DFT results

compound; symmetry; method; result
Cl₆MgTl₄; R-3c; r2SCAN+rVV10; "mean Bader charge (Tl) 0.75 e; mean Bader charge (Mg) 1.74 e; mean Bader charge (Cl) -0.79 e"
Ag₂O₇SrTa₂; Immm; r2SCAN; "mean Bader charge (Ag) 0.63 e; mean Bader charge (Sr) 1.64 e; mean Bader charge (Ta) 3.04 e; mean Bader charge (O) -1.28 e"
cubic O₃Pu₂; -; r2SCAN+U; "mean Bader charge (Pu) 2.06 e; mean Bader charge (O) -1.37 e"
In₂Mg₂SrZn₂; R-3m; r2SCAN; "mean Bader charge (Sr) 1.38 e; mean Bader charge (Mg) 1.41 e; mean Bader charge (Zn) -0.56 e; mean Bader charge (In) -1.54 e"
Ir₂RhTi₄; R-3m; r2SCAN; "mean Bader charge (Ti) 1.47 e; mean Bader charge (Rh) -1.11 e; mean Bader charge (Ir) -2.38 e"
NiPd₆Zn₂; P4₂/mnm; r2SCAN; "mean Bader charge (Ni) 0.35 e; mean Bader charge (Pd) -0.24 e; mean Bader charge (Zn) 0.54 e"
Mg₂ZnZr; Pmma; r2SCAN; "mean Bader charge (Mg) 0.96 e; mean Bader charge (Zr) 0.16 e; mean Bader charge (Zn) -2.08 e"
Cu3Ag; C2/m; r2SCAN; "mean Bader charge (Cu) 0.06 e; mean Bader charge (Ag) -0.17 e"
Cl₆Fr₂KY; Fm-3m; r2SCAN+rVV10; "mean Bader charge (Fr) 0.90 e; mean Bader charge (K) 0.84 e; mean Bader charge (Y) 2.17 e; mean Bader charge (Cl) -0.80 e"
AuBaISr; R3m; r2SCAN+rVV10; "mean Bader charge (Ba) 1.24 e; mean Bader charge (Sr) 1.36 e; mean Bader charge (Au) -1.72 e; mean Bader charge (I) -0.88 e"
InGa3N4; P3m1; r2SCAN; "mean Bader charge (In) 1.55 e; mean Bader charge (Ga) 1.64 e; mean Bader charge (N) -1.62 e"
Ir₂RhTa₃; P4/mmm; r2SCAN; "mean Bader charge (Ta) 1.23 e; mean Bader charge (Rh) -1.09 e; mean Bader charge (Ir) -1.30 e"